Calculated properties

1. AgBi2SbS6 (space group R3, no. 146): r²SCAN+rVV10 and r²SCAN elastic constant (C11) 87.5 GPa, elastic constant (C12) 65.0 GPa, elastic constant (C13) 30.4 GPa, elastic constant (C33) 42.9 GPa, elastic constant (C44) 14.3 GPa, elastic constant (C14) -0.4 GPa
2. Cu2HgSiSe4 (space group Pmn21, no. 31): DFT-r2SCAN elastic constant (C11) 99.7 GPa, elastic constant (C12) 52.4 GPa, elastic constant (C13) 43.0 GPa, elastic constant (C22) 97.2 GPa, elastic constant (C23) 39.7 GPa, elastic constant (C33) 127 GPa
3. Ag2CdSiSe3S (space group Cm, no. 8): r²SCAN+rVV10 and r²SCAN elastic constant (C46) -0.2 GPa
4. Ag2CdSiTe3Se (space group Cm, no. 8): r²SCAN+rVV10 and r²SCAN elastic constant (C44) 16.7 GPa, elastic constant (C55) 19.0 GPa, elastic constant (C66) 8.7 GPa, elastic constant (C15) 1.3 GPa, elastic constant (C25) 2.5 GPa, elastic constant (C35) 2.3 GPa
5. Zn2MnTe3 (space group Cc, no. 9): r²SCAN+rVV10 and PBEsol+U elastic constant (C46) -6.4 GPa
6. half-Heusler TaCoSn: DFT-r2SCAN elastic constant (C11) 336 GPa, elastic constant (C12) 102 GPa, elastic constant (C44) 83.5 GPa
7. BaSi6ON8 (space group Imm2): DFT-r2SCAN elastic constant (C44) 74.7 GPa, elastic constant (C55) 139 GPa, elastic constant (C66) 96.5 GPa
8. AsS2 (space group P21, no. 4): r²SCAN+rVV10 and r²SCAN elastic constant (C46) -1.3 GPa
9. MgZn7O8 (space group P3m1): DFT-r2SCAN elastic constant (C11) 208 GPa, elastic constant (C12) 126 GPa, elastic constant (C13) 111 GPa, elastic constant (C33) 212 GPa, elastic constant (C44) 39.6 GPa, elastic constant (C14) -0.3 GPa
10. GaAlN2 (space group Pmc21): DFT-r2SCAN elastic constant (C44) 108 GPa, elastic constant (C55) 107 GPa, elastic constant (C66) 123 GPa
11. CaY2HfO6 (space group R3): DFT-r2SCAN elastic constant (C15) 7.3 GPa
12. α-CdSO4 (space group Pmn21): DFT-r2SCAN elastic constant (C44) 39.9 GPa, elastic constant (C55) 23.2 GPa, elastic constant (C66) 22.2 GPa